IrAl$_{5}$Cu in P-6m2, no. 187, +4.5% biaxial strain in the (0001) plane, other dimensions held by DFT (PBE) (remark: doubtful) -> energy relative to the unstrained cell 36.19 meV/atom
GeSc$_{2}$Se$_{2}$Te$_{2}$ in I-4m2, no. 119, -3.6% biaxial strain in the (001) plane by WC -> energy relative to the unstrained cell 37.95 meV/atom, mean in-plane stress, positive in tension -7.186 GPa
Ba$_{2}$ZrSnO$_{6}$ in P4/mmm, no. 123, -0.5% uniaxial strain along [100] by DFT (PBEsol) -> energy relative to the unstrained cell 0.357 meV/atom, uniaxial stress, positive in tension -1.363 GPa
PbSi$_{2}$Ge$_{3}$ in P3m1, no. 156, +1.5% biaxial strain in the (0001) plane by MACE-MPA-0 (machine-learned potential) -> energy relative to the unstrained cell 3.411 meV/atom, mean in-plane stress, positive in tension 1.447 GPa
LiLaPbP2 in Pmmm, -1.5% biaxial strain in the (001) plane by vdW-DF-cx (remark: doubtful) -> energy relative to the unstrained cell 4.733 meV/atom
24R-silicon carbide, -0.75% biaxial strain in the (0001) plane by MACE-MPA-0 (machine-learned potential) -> energy relative to the unstrained cell 2.136 meV/atom, mean in-plane stress, positive in tension -4.365 GPa
hafnium diselenide, free-standing 2D crystal, -0.5% biaxial strain in its plane by DFT (PBEsol) -> energy relative to the unstrained cell 0.658 meV/atom, mean in-plane stress, positive in tension -0.561 N/m
CaNiGeH in P4/nmm, no. 129, +1% biaxial strain in the (100) plane by PET-OMat-S (machine-learned potential) -> energy relative to the unstrained cell 0.958 meV/atom, mean in-plane stress, positive in tension 1.022 GPa
ordered Hf$_{0.25}$Zr$_{0.5}$Ti$_{0.25}$O$_{2}$ in Pm, no. 6, +1.2% shear strain between [010] and [100] by PET-OMAD-S (machine-learned potential) -> energy relative to the unstrained cell 0.208 meV/atom, shear stress 0.640 GPa
LaLuAl$_{2}$O$_{6}$ in Pmma, no. 51, -2.4% biaxial strain in the (010) plane by SevenNet-0 (machine-learned potential) -> energy relative to the unstrained cell 15.72 meV/atom, mean in-plane stress, positive in tension -10.18 GPa
ordered Mg$_{0.5}$Cd$_{0.25}$Zn$_{0.25}$O in P3m1, no. 156, -1% biaxial strain in the (11-20) plane by WC -> energy relative to the unstrained cell 1.052 meV/atom, mean in-plane stress, positive in tension -1.279 GPa
Cd$_{4}$Ca$_{4}$As$_{3}$PCl$_{4}$ in P-6m2, no. 187, +0.5% biaxial strain in the (0001) plane by PET-OMAD-S (machine-learned potential) -> energy relative to the unstrained cell 0.557 meV/atom, mean in-plane stress, positive in tension 0.638 GPa